First-principles data

* IrPdCuSn in F-43m, no. 216: DFT (r2SCAN) Ir 5d orbital occupancy per atom 8.3, iridium 5d band centre (filled states only, Fermi level at zero) -2.79 eV, Pd 4d orbital occupancy per atom 9.4, palladium 4d band centre (filled states only, Fermi level at zero) -3.59 eV, Cu 3d orbital occupancy per atom 9.8, copper 3d band centre (filled states only, Fermi level at zero) -2.67 eV
* Sc7Au2Se2 in Imm2, no. 44: DFT (r2SCAN) Sc 3d orbital occupancy per atom 1.9, scandium 3d band centre (filled states only, Fermi level at zero) -1.82 eV, Au 5d orbital occupancy per atom 9.5, gold 5d band centre (filled states only, Fermi level at zero) -5.51 eV, Se 4p orbital occupancy per atom 4.8, selenium 4p band centre (filled states only, Fermi level at zero) -5.03 eV
* Y2PtGa3 in Cm: DFT (r2SCAN) Ga 4p orbital occupancy per atom 2.3, gallium 4p band centre (filled states only, Fermi level at zero) -2.93 eV
* Mg5In6Al in Immm: DFT (r2SCAN) In 5s orbital occupancy per atom 1.4, indium 5s band centre (filled states only, Fermi level at zero) -5.36 eV, In 5p orbital occupancy per atom 2.6, indium 5p band centre (filled states only, Fermi level at zero) -3.19 eV, Al 3p orbital occupancy per atom 2.1, aluminum 3p band centre (filled states only, Fermi level at zero) -3.74 eV
* ScZr2In in I4/mmm, no. 139: DFT (r2SCAN) Sc 3d orbital occupancy per atom 1.8, scandium 3d band centre (filled states only, Fermi level at zero) -1.19 eV, Zr 4d orbital occupancy per atom 3.1, zirconium 4d band centre (filled states only, Fermi level at zero) -1.20 eV, In 5s orbital occupancy per atom 1.2, indium 5s band centre (filled states only, Fermi level at zero) -6.06 eV
* ScAgGaSn in Pmmm, no. 47: DFT (r2SCAN) Ga 4p orbital occupancy per atom 2.3, gallium 4p band centre (filled states only, Fermi level at zero) -3.29 eV, Sn 5s orbital occupancy per atom 1.4, tin 5s band centre (filled states only, Fermi level at zero) -7.72 eV, Sn 5p orbital occupancy per atom 2.8, tin 5p band centre (filled states only, Fermi level at zero) -3.40 eV
* ordered NaIn0.75Ga0.25O2 in R-3m, no. 166: DFT (r2SCAN) In 5s orbital occupancy per atom 0.6, indium 5s band centre (filled states only, valence band top at zero) -4.24 eV, In 5p orbital occupancy per atom 0.8, indium 5p band centre (filled states only, valence band top at zero) -2.58 eV, Ga 4s orbital occupancy per atom 0.6, gallium 4s band centre (filled states only, valence band top at zero) -4.82 eV
* Ho4FeGa12 in Im-3m, no. 229: DFT (r2SCAN) Ga 4p orbital occupancy per atom 2.0, gallium 4p band centre (filled states only, Fermi level at zero) -3.47 eV
* YTe2 in C2/m: r2SCAN+rVV10 Y 4d orbital occupancy per atom 2.0, Te 5s orbital occupancy per atom 1.8, tellurium 5s band centre (filled states only, Fermi level at zero) -11.14 eV, Te 5p orbital occupancy per atom 4.4, tellurium 5p band centre (filled states only, Fermi level at zero) -2.74 eV
* La8Co3Rh in Cm, no. 8: DFT (r2SCAN) Rh 4d orbital occupancy per atom 8.3, rhodium 4d band centre (filled states only, Fermi level at zero) -3.05 eV
* Cs3Ag2PdBr9 in P-3m1, no. 164: r2SCAN+rVV10 Br 4p orbital occupancy per atom 5.5, bromine 4p band centre (filled states only, Fermi level at zero) -2.15 eV
* ordered PdSn0.25Ge0.75 in Pm, no. 6: DFT (r2SCAN) Pd 4d orbital occupancy per atom 9.2, palladium 4d band centre (filled states only, Fermi level at zero) -3.90 eV, Sn 5s orbital occupancy per atom 1.4, tin 5s band centre (filled states only, Fermi level at zero) -7.81 eV, Sn 5p orbital occupancy per atom 2.5, tin 5p band centre (filled states only, Fermi level at zero) -3.77 eV
* LaTiIr2Ga in I-4m2, no. 119: DFT (r2SCAN) La 5d orbital occupancy per atom 2.1, lanthanum 5d band centre (filled states only, Fermi level at zero) -2.87 eV, La 4f orbital occupancy per atom 0.2, lanthanum 4f band centre (filled states only, Fermi level at zero) -2.28 eV, Ti 3d orbital occupancy per atom 2.8, titanium 3d band centre (filled states only, Fermi level at zero) -2.35 eV
* Sc6Au5Sn in Immm, no. 71: DFT (r2SCAN) Sn 5p orbital occupancy per atom 3.4, tin 5p band centre (filled states only, Fermi level at zero) -2.95 eV
* Zr6PdGe2 in P-62m, no. 189: DFT (r2SCAN) Zr 4d orbital occupancy per atom 3.0, zirconium 4d band centre (filled states only, Fermi level at zero) -1.52 eV, Pd 4d orbital occupancy per atom 9.0, palladium 4d band centre (filled states only, Fermi level at zero) -4.27 eV, Ge 4s orbital occupancy per atom 1.4, germanium 4s band centre (filled states only, Fermi level at zero) -8.66 eV
* La2AgZn2 in P4/mbm: DFT (r2SCAN) Zn 3d orbital occupancy per atom 9.9, zinc 3d band centre (filled states only, Fermi level at zero) -7.27 eV
* SmNiGe2 in Cmcm, no. 63: DFT (r2SCAN) Ge 4p orbital occupancy per atom 2.9, germanium 4p band centre (filled states only, Fermi level at zero) -3.46 eV
* Pd2RhSe4 in P-1, no. 2: DFT (r2SCAN) Pd 4d orbital occupancy per atom 8.9, palladium 4d band centre (filled states only, Fermi level at zero) -3.39 eV, Rh 4d orbital occupancy per atom 8.0, rhodium 4d band centre (filled states only, Fermi level at zero) -2.87 eV, Se 4p orbital occupancy per atom 4.3, selenium 4p band centre (filled states only, Fermi level at zero) -3.95 eV
* Ca2Fe2As2N in C2/m, no. 12: DFT (r2SCAN) N 2p orbital occupancy per atom 4.5, nitrogen 2p band centre (filled states only, valence band top at zero) -3.87 eV
* Ca2PdCu3As4 in P-4m2, no. 115: DFT (r2SCAN) Pd 4d orbital occupancy per atom 9.4, palladium 4d band centre (filled states only, Fermi level at zero) -3.26 eV, Cu 3d orbital occupancy per atom 9.7, copper 3d band centre (filled states only, Fermi level at zero) -3.44 eV, As 4s orbital occupancy per atom 1.8, arsenic 4s band centre (filled states only, Fermi level at zero) -11.37 eV
* W2MoS6 in P3m1, no. 156: r2SCAN+rVV10 W 5d orbital occupancy per atom 4.9, Mo 4d orbital occupancy per atom 5.1, molybdenum 4d band centre (filled states only, valence band top at zero) -3.77 eV, S 3p orbital occupancy per atom 4.3, sulfur 3p band centre (filled states only, valence band top at zero) -4.08 eV
* ordered Mg0.8Zn0.2Pt in P4/mmm, no. 123: DFT (r2SCAN) Pt 5d orbital occupancy per atom 9.4, platinum 5d band centre (filled states only, Fermi level at zero) -3.29 eV, Zn 3d orbital occupancy per atom 10, zinc 3d band centre (filled states only, Fermi level at zero) -7.37 eV
* AcSbO4 in P21/c, no. 14: DFT (r2SCAN) Sb 5p orbital occupancy per atom 1.1, antimony 5p band centre (filled states only, valence band top at zero) -4.26 eV, O 2p orbital occupancy per atom 4.9, oxygen 2p band centre (filled states only, valence band top at zero) -1.95 eV
* SnF4 (tin(IV) fluoride) in Cmmm, no. 65: r2SCAN+rVV10 Sn 5s orbital occupancy per atom 0.6, tin 5s band centre (filled states only, valence band top at zero) -5.66 eV, Sn 5p orbital occupancy per atom 0.7, tin 5p band centre (filled states only, valence band top at zero) -3.39 eV, F 2p orbital occupancy per atom 5.6, fluorine 2p band centre (filled states only, valence band top at zero) -1.75 eV
* Ba2IrPdN in P4/mmm: r2SCAN+rVV10 Ba 5p orbital occupancy per atom 5.9, barium 5p band centre (filled states only, Fermi level at zero) -13.24 eV, Ir 5d orbital occupancy per atom 7.7, iridium 5d band centre (filled states only, Fermi level at zero) -2.62 eV, Pd 4d orbital occupancy per atom 9.7, palladium 4d band centre (filled states only, Fermi level at zero) -1.75 eV
* Nb3Rh2Ir3 in Pmmm, no. 47: DFT (r2SCAN) Nb 4d orbital occupancy per atom 4.1, niobium 4d band centre (filled states only, Fermi level at zero) -2.98 eV, Rh 4d orbital occupancy per atom 8.2, rhodium 4d band centre (filled states only, Fermi level at zero) -3.08 eV, Ir 5d orbital occupancy per atom 7.9, iridium 5d band centre (filled states only, Fermi level at zero) -3.43 eV
* MnRhAs2 in Pmn21, no. 31: DFT (r2SCAN) As 4p orbital occupancy per atom 3.6, arsenic 4p band centre (filled states only, Fermi level at zero) -4.21 eV
* Li2TaSbO6 in R3: DFT (r2SCAN) O 2p orbital occupancy per atom 5.1, oxygen 2p band centre (filled states only, valence band top at zero) -1.97 eV
* SrLaPdAg in Amm2, no. 38: DFT (r2SCAN) Ag 4d orbital occupancy per atom 9.8, silver 4d band centre (filled states only, Fermi level at zero) -5.27 eV
* BaRh in R-3m, no. 166: r2SCAN+rVV10 Ba 5p orbital occupancy per atom 6.0, barium 5p band centre (filled states only, Fermi level at zero) -13.70 eV, Rh 4d orbital occupancy per atom 8.5, rhodium 4d band centre (filled states only, Fermi level at zero) -2.20 eV
* La2Mo2O7 in Pnnm, no. 58: r2SCAN+U La 5d orbital occupancy per atom 1.1, lanthanum 5d band centre (filled states only, valence band top at zero) -3.91 eV, La 4f orbital occupancy per atom 0.2, lanthanum 4f band centre (filled states only, valence band top at zero) -2.87 eV, Mo 4d orbital occupancy per atom 3.8, molybdenum 4d band centre (filled states only, valence band top at zero) -3.87 eV
* Sr2Au3Zn5 in P-4m2, no. 115: DFT (r2SCAN) Au 5d orbital occupancy per atom 9.8, gold 5d band centre (filled states only, Fermi level at zero) -4.67 eV, Zn 3d orbital occupancy per atom 10, zinc 3d band centre (filled states only, Fermi level at zero) -7.41 eV